The initial uptake of MoCl5 after the inhibitor acetylacetone (enol) (100 Pa; a layer with a one-molecule gap in each cell wherever it stays) on clean Mo(110) vs. hydroxylated m-ZrO2(-111) with 4.5 bridging OH/nm² (precursor partial pressure 10 Pa) was studied in transition-state theory on r²SCAN+rVV10 (no better than guessing on published processes) (remark: this method missed its lab check on sticking probabilities; first steps on ideal surfaces, not a film's selectivity; this approach missed its lab check on selectivity; uptake on Mo(110) may be too high; uptake on ZrO2 may be too high), where its log10 uptake rate on Mo(110) minus log10 uptake rate on ZrO2 at 250 °C equals 0.3.